{"formula": "gas-phase reaction Zn(acac)2(py) → Zn(acac)2 + pyridine", "case": "acac: acetylacetonato, py: pyridine", "xc": "a collision-limit estimate on ωB97M(2)//PBE0-D3(BJ)", "remark": "not checked against measurements", "log10 of an upper bound on the high-pressure rate constant in s⁻¹ (200 °C)": 12.9}
{"formula": "gas-phase reaction AlH2(SMe) → AlH2 + SMe", "xc": "a collision-limit estimate on ωB97M(2)//PBE0-D3(BJ)", "remark": "not checked against measurements", "log10 of an upper bound on the high-pressure rate constant in s⁻¹ (200 °C)": -24.4, "log10 of an upper bound on the high-pressure rate constant in s⁻¹ (300 °C)": -17.0, "log10 of an upper bound on the high-pressure rate constant in s⁻¹ (400 °C)": -11.9}
{"formula": "gas-phase reaction SnMe(OMe)3 → Sn(OMe)3 + Me", "xc": "a collision-limit estimate on r2SCAN-D4//PBE0-D3(BJ)", "remark": "not checked against measurements", "log10 of an upper bound on the high-pressure rate constant in s⁻¹ (200 °C)": -8.5, "log10 of an upper bound on the high-pressure rate constant in s⁻¹ (300 °C)": -3.8, "log10 of an upper bound on the high-pressure rate constant in s⁻¹ (400 °C)": -0.5}
{"formula": "gas-phase reaction CuCp(N2) → CuCp + N2", "xc": "a collision-limit estimate on r2SCAN-D4//PBE0-D3(BJ)", "remark": "not checked against measurements", "log10 of an upper bound on the high-pressure rate constant in s⁻¹ (200 °C)": -0.5, "log10 of an upper bound on the high-pressure rate constant in s⁻¹ (300 °C)": 2.6, "log10 of an upper bound on the high-pressure rate constant in s⁻¹ (400 °C)": 4.8}
{"formula": "gas-phase reaction Zn(OH)2 → Zn(OH) + OH", "xc": "a collision-limit estimate on r2SCAN-D4//PBE0-D3(BJ)", "remark": "not checked against measurements", "log10 of an upper bound on the high-pressure rate constant in s⁻¹ (200 °C)": -26.5, "log10 of an upper bound on the high-pressure rate constant in s⁻¹ (300 °C)": -18.9, "log10 of an upper bound on the high-pressure rate constant in s⁻¹ (400 °C)": -13.5}
{"formula": "gas-phase reaction Be(NH2)2 → Be(NH2) + NH2", "xc": "a collision-limit estimate on ωB97M-V//PBE0-D3(BJ)", "remark": "not checked against measurements", "log10 of an upper bound on the high-pressure rate constant in s⁻¹ (200 °C)": -36.9, "log10 of an upper bound on the high-pressure rate constant in s⁻¹ (300 °C)": -27.4, "log10 of an upper bound on the high-pressure rate constant in s⁻¹ (400 °C)": -20.6}
{"formula": "gas-phase reaction Mo(NH2)6 → Mo(NH2)5 + NH2", "xc": "a collision-limit estimate on r2SCAN-D4//PBE0-D3(BJ)", "remark": "not checked against measurements", "log10 of an upper bound on the high-pressure rate constant in s⁻¹ (200 °C)": 2.3, "log10 of an upper bound on the high-pressure rate constant in s⁻¹ (300 °C)": 5.5, "log10 of an upper bound on the high-pressure rate constant in s⁻¹ (400 °C)": 7.7}
{"formula": "gas-phase reaction BMe3(NH2Me) → BMe3 + MeNH2", "xc": "a collision-limit estimate on ωB97M(2)//PBE0-D3(BJ)", "remark": "not checked against measurements", "log10 of an upper bound on the high-pressure rate constant in s⁻¹ (200 °C)": 11.0, "log10 of an upper bound on the high-pressure rate constant in s⁻¹ (300 °C)": 12.3}
{"formula": "gas-phase reaction La(iPr)3 → La(iPr)2 + iPr", "xc": "a collision-limit estimate on ωB97M-V//PBE0-D3(BJ)", "remark": "not checked against measurements", "log10 of an upper bound on the high-pressure rate constant in s⁻¹ (200 °C)": -8.5, "log10 of an upper bound on the high-pressure rate constant in s⁻¹ (300 °C)": -3.5, "log10 of an upper bound on the high-pressure rate constant in s⁻¹ (400 °C)": 0.0}
{"formula": "gas-phase reaction ScCl2(NHMe) → ScCl2 + NHMe", "xc": "a collision-limit estimate on PBE0-D3(BJ)", "remark": "not checked against measurements", "log10 of an upper bound on the high-pressure rate constant in s⁻¹ (200 °C)": -23.7, "log10 of an upper bound on the high-pressure rate constant in s⁻¹ (300 °C)": -16.3, "log10 of an upper bound on the high-pressure rate constant in s⁻¹ (400 °C)": -11.1}
{"formula": "the gas-phase reaction Ga(NiPr2)3 → Ga(NiPr2)2 + NiPr2", "xc": "a collision-limit estimate on PBE0-D3(BJ)", "remark": "not checked against measurements", "log10 of an upper bound on the high-pressure rate constant in s⁻¹ (200 °C)": -8.0, "log10 of an upper bound on the high-pressure rate constant in s⁻¹ (300 °C)": -2.8, "log10 of an upper bound on the high-pressure rate constant in s⁻¹ (400 °C)": 0.8}
{"formula": "gas-phase reaction SiH3(NEtMe) → SiH2(NEtMe) + H", "xc": "a collision-limit estimate on ωB97M-V//PBE0-D3(BJ)", "remark": "not checked against measurements", "log10 of an upper bound on the high-pressure rate constant in s⁻¹ (200 °C)": -24.6, "log10 of an upper bound on the high-pressure rate constant in s⁻¹ (300 °C)": -17.4, "log10 of an upper bound on the high-pressure rate constant in s⁻¹ (400 °C)": -12.3}
{"formula": "the gas-phase reaction SiH3(CF3) → SiH2(CF3) + H", "xc": "a collision-limit estimate on ωB97M(2)//PBE0-D3(BJ)", "remark": "not checked against measurements", "log10 of an upper bound on the high-pressure rate constant in s⁻¹ (200 °C)": -25.9, "log10 of an upper bound on the high-pressure rate constant in s⁻¹ (300 °C)": -18.4, "log10 of an upper bound on the high-pressure rate constant in s⁻¹ (400 °C)": -13.1}
{"formula": "the gas-phase reaction V(SiMe3)Cl3 → VCl3 + SiMe3", "xc": "a collision-limit estimate on ωB97M(2)//PBE0-D3(BJ)", "remark": "not checked against measurements", "log10 of an upper bound on the high-pressure rate constant in s⁻¹ (200 °C)": -1.4, "log10 of an upper bound on the high-pressure rate constant in s⁻¹ (300 °C)": 2.2, "log10 of an upper bound on the high-pressure rate constant in s⁻¹ (400 °C)": 4.7}
{"formula": "gas-phase reaction TaF2Cl3 → TaF2Cl2 + Cl", "xc": "a collision-limit estimate on ωB97M-V//PBE0-D3(BJ)", "remark": "not checked against measurements", "log10 of an upper bound on the high-pressure rate constant in s⁻¹ (200 °C)": -24.3, "log10 of an upper bound on the high-pressure rate constant in s⁻¹ (300 °C)": -17.0, "log10 of an upper bound on the high-pressure rate constant in s⁻¹ (400 °C)": -11.9}
{"formula": "gas-phase reaction [ZnClI]2 → 2 ZnClI", "xc": "a collision-limit estimate on r2SCAN-D4//PBE0-D3(BJ)", "remark": "not checked against measurements", "log10 of an upper bound on the high-pressure rate constant in s⁻¹ (200 °C)": 6.9, "log10 of an upper bound on the high-pressure rate constant in s⁻¹ (300 °C)": 8.7, "log10 of an upper bound on the high-pressure rate constant in s⁻¹ (400 °C)": 10.0}
{"formula": "the gas-phase reaction AlMe2(vinyl) → AlMe2 + vinyl", "xc": "a collision-limit estimate on PBE0-D3(BJ)", "remark": "not checked against measurements", "log10 of an upper bound on the high-pressure rate constant in s⁻¹ (200 °C)": -21.8, "log10 of an upper bound on the high-pressure rate constant in s⁻¹ (300 °C)": -14.8, "log10 of an upper bound on the high-pressure rate constant in s⁻¹ (400 °C)": -9.8}
{"formula": "gas-phase reaction TiPh(NMe2)3 → Ti(NMe2)3 + Ph", "xc": "a collision-limit estimate on r2SCAN-D4//PBE0-D3(BJ)", "remark": "not checked against measurements", "log10 of an upper bound on the high-pressure rate constant in s⁻¹ (200 °C)": -14.8, "log10 of an upper bound on the high-pressure rate constant in s⁻¹ (300 °C)": -8.8, "log10 of an upper bound on the high-pressure rate constant in s⁻¹ (400 °C)": -4.6}
{"formula": "gas-phase reaction [MoCl4]2 → 2 MoCl4", "xc": "a collision-limit estimate on CCSD(T)//PBE0-D3(BJ)", "remark": "not checked against measurements; a ground state's spin is unsure", "log10 of an upper bound on the high-pressure rate constant in s⁻¹ (200 °C)": 12.2}
{"formula": "the gas-phase reaction [In(NH2)]2 → 2 In(NH2)", "xc": "a collision-limit estimate on CCSD(T)//PBE0-D3(BJ)", "remark": "not checked against measurements", "log10 of an upper bound on the high-pressure rate constant in s⁻¹ (200 °C)": 4.9, "log10 of an upper bound on the high-pressure rate constant in s⁻¹ (300 °C)": 7.2, "log10 of an upper bound on the high-pressure rate constant in s⁻¹ (400 °C)": 8.8}
{"formula": "gas-phase reaction Si(NMe2)3 → Si(NMe2)2 + NMe2", "xc": "a collision-limit estimate on r2SCAN-D4//PBE0-D3(BJ)", "remark": "not checked against measurements", "log10 of an upper bound on the high-pressure rate constant in s⁻¹ (200 °C)": -3.1, "log10 of an upper bound on the high-pressure rate constant in s⁻¹ (300 °C)": 0.7, "log10 of an upper bound on the high-pressure rate constant in s⁻¹ (400 °C)": 3.4}
{"formula": "the gas-phase reaction YCp3(PMe3) → YCp3 + PMe3", "xc": "a collision-limit estimate on r2SCAN-D4//PBE0-D3(BJ)", "remark": "not checked against measurements", "log10 of an upper bound on the high-pressure rate constant in s⁻¹ (200 °C)": 9.0, "log10 of an upper bound on the high-pressure rate constant in s⁻¹ (300 °C)": 10.7, "log10 of an upper bound on the high-pressure rate constant in s⁻¹ (400 °C)": 11.9}
{"formula": "the gas-phase reaction InHCl2 → InHCl + Cl", "xc": "a collision-limit estimate on ωB97M-V//PBE0-D3(BJ)", "remark": "not checked against measurements", "log10 of an upper bound on the high-pressure rate constant in s⁻¹ (200 °C)": -25.9, "log10 of an upper bound on the high-pressure rate constant in s⁻¹ (300 °C)": -18.5, "log10 of an upper bound on the high-pressure rate constant in s⁻¹ (400 °C)": -13.2}
{"formula": "gas-phase reaction MgCl(OMe) → MgCl + OMe", "xc": "a collision-limit estimate on ωB97M-V//PBE0-D3(BJ)", "remark": "not checked against measurements", "log10 of an upper bound on the high-pressure rate constant in s⁻¹ (200 °C)": -25.1, "log10 of an upper bound on the high-pressure rate constant in s⁻¹ (300 °C)": -17.6, "log10 of an upper bound on the high-pressure rate constant in s⁻¹ (400 °C)": -12.3}